Computed values

At the GGA-PBEsol level, Ge substituting for Al in MgInAlO4 (Imma) (1 in 4) shows a substitution energy of 4.84 eV.
At the DFT-LDA level, a Sn-on-Ge substitution (site 2 of 6) in trigonal ordered Si0.5Ge0.5 (P3m1) (sublattice concentration 1/18) shows a substitution energy of 0.44 eV.
According to MACE-MPA-0 (machine-learned potential), Ba substituting for Sr in SrHfP2 (R-3m) (1 in 7) has a substitution energy of 0.52 eV.
At the PBEsol+D3(BJ) level, a P-on-Se substitution in tetragonal ordered MgSe0.25Te0.75 (P-4m2) (sublattice concentration 1/4) shows a substitution energy of 2.85 eV.
At the r2SCAN+D4 level, In substituting for Ga in GaAlBAs3 (P3m1) (1 in 9) shows a substitution energy of 0.73 eV.
According to PBE+D3(BJ), a Cl-on-O substitution (site 3 of 4) in monoclinic K6Si2O7 (P21/c) (sublattice concentration 1/14) (remark: doubtful: it includes the strain energy of another functional's geometry) has a substitution energy of 3.67 eV.
At the DFT-LDA level, a vanadium-on-Ti substitution in trigonal TiSnSe4 (P-3m1) ((0001)-oriented, in-plane biaxial strain of +1%, 1 of 4 sites doped) (remark: doubtful: it includes the strain energy of another functional's geometry) shows a substitution energy of 1.80 eV.
At the GGA-PBE level, Li substituting for Mg in Mg3NH3 (Pm-3m) (1 in 12) (remark: doubtful: it includes the strain energy of another functional's geometry) shows a substitution energy of 1.77 eV.